Calculated properties

| formula | space group | system | functional | ionization energy [eV] |
|---|---|---|---|---|
| YAuGe | P63mc | (11-20) surface, 9.0 Å film | PBE | 3.96 |